We ran DFT (PBEsol) on CoNi4 (space group I4/m) and found that its net magnetic moment is 0.8 μB/atom.

We ran DFT (PBEsol) on La2Ni (space group C2/m) and found that its volume is 26 Å³/atom.

When the (010) face of SrSbO2Cl (space group P21/m) (12.5 Å thick film) is calculated with r2SCAN+rVV10, the electron affinity is 1.9 eV.

When Ta2NiAl3 (space group P63/mmc) is calculated with PET-OMat-S (machine-learned potential), the bulk modulus is 168 GPa.

When a neutral Sn vacancy (next to 3 Au and 3 Cu) in AuCuIn2Sn4 (space group P3m1) (32-atom cell, from the pure elements) is calculated with optB86b-vdW (remark: doubtful: it includes the strain energy of another functional's geometry), the formation energy is 1.4 eV.

We ran hybrid DFT (HSE06) on a neutral Zr-on-Cr antisite in ZrCrGe (space group P31m) (27-atom cell) and found that its density of states within about 0.4 eV of the Fermi level is 0.437 states/eV per atom, its spin polarisation near the Fermi level is -25.14 %, its net spin moment of the cell is 18.76 μB and its largest spin moment on one atom is 3.302 μB.

When the (110) face of MnCu2Ga (space group Fm-3m) (6.2 Å thick film) is calculated with hybrid DFT (HSE06), the net magnetic moment is 1.1 μB/atom.

We ran DFT (r2SCAN) on Ni12AlSi3 (space group P4/mmm) and found that its density of states within about 0.4 eV of the Fermi level is 0.726 states/eV per atom.

We ran DFT (PBEsol) on a neutral C vacancy in TiTaCN (space group R3m) (28-atom cell) and found that its density of states within about 0.4 eV of the Fermi level is 0.374 states/eV per atom.

We ran hybrid DFT (HSE06) on Mn3B4 (space group Immm) and found that its net magnetic moment is 1.1 μB/atom.

We ran DFT (r2SCAN) on Se substituting for O (next to 1 Ge and 1 Hf) in Sr3HfGe2O9 (space group P-3m1) (1 in 27) and found that its substitution energy is 6.0 eV.

When a neutral iridium vacancy in CaIr2In7 (space group I4/mmm) (relative to the pure elements, supercell of 30 atoms) is calculated with r2SCAN+rVV10, the formation energy is 0.8 eV.